First-principles data

KCu3Ni3In(P2O7)4 [P2] / r2SCAN+U / G: 55 GPa / modulus of elasticity: 143 GPa